{"formula": "CsNa2H2F", "sg": "No. 71", "case": "(010) surface, d_slab = 4.6 Å", "xc": "r2SCAN+rVV10", "electron affinity [eV]": 0.4}
{"formula": "α-B", "sg": "No. 166", "case": "(10-11) surface, d_slab = 4.0 Å", "xc": "PBEsol", "electron affinity [eV]": 5.1}
{"formula": "FrInO2 (francium indium oxide)", "sg": "No. 122", "case": "(110) surface, d_slab = 15.7 Å", "xc": "r2SCAN", "electron affinity [eV]": 2.8}
{"formula": "Hg2SnSiAs4", "sg": "No. 82", "case": "(100) surface, d_slab = 6.0 Å", "xc": "HISS", "electron affinity [eV]": 3.8}
{"formula": "CsRb4Br5 (cesium rubidium bromide)", "sg": "No. 139", "case": "(110) surface, d_slab = 6.9 Å", "xc": "r2SCAN", "electron affinity [eV]": 1.0}
{"formula": "geikielite (MgTiO3)", "sg": "No. 148", "case": "(10-11) surface, d_slab = 8.3 Å", "xc": "HSE06", "electron affinity [eV]": 2.1}
{"formula": "MgCdTe2", "sg": "R3m", "case": "(11-20) surface, 4.6 Å film", "xc": "PBEsol", "electron affinity [eV]": 3.3}
{"formula": "InAl3N2P2", "sg": "No. 156", "case": "(11-20) surface, d_slab = 7.0 Å", "xc": "HSE06", "electron affinity [eV]": 3.8}
{"formula": "K2ZrF6 (potassium zirconium fluoride)", "sg": "No. 15", "case": "(010) surface, d_slab = 11.4 Å", "xc": "PBEsol", "electron affinity [eV]": 1.3}
{"formula": "TaWReS6 (tantalum tungsten rhenium sulfide)", "sg": "No. 8", "case": "2D sheet, thickness of 2 layers", "xc": "LDA", "remark": "doubtful", "electron affinity [eV]": 4.7}
{"formula": "HgTlCl (mercury thallium chloride)", "sg": "No. 129", "case": "(100) surface, d_slab = 4.4 Å", "xc": "TASK", "electron affinity [eV]": 1.7}
{"formula": "Mg2Zn2Se3Te", "sg": "No. 8", "case": "(010) surface, d_slab = 8.3 Å", "xc": "PBEsol", "electron affinity [eV]": 3.6}
{"formula": "In4AlAs2Sb3", "sg": "No. 44", "case": "(100) surface, d_slab = 8.9 Å", "xc": "N12-SX", "electron affinity [eV]": 3.5}
{"formula": "Mg2Zn3SSe4", "sg": "No. 160", "case": "(11-20) surface, d_slab = 4.0 Å", "xc": "HISS", "electron affinity [eV]": 3.1}
{"formula": "ZrSn2S2Se4", "sg": "C2/m", "case": "sheet, 2 layers", "xc": "r2SCAN+rVV10", "electron affinity [eV]": 5.6}
{"formula": "ZrS2 (zirconium sulfide)", "sg": "No. 11", "case": "(100) surface, d_slab = 4.8 Å", "xc": "PBEsol", "electron affinity [eV]": 5.1}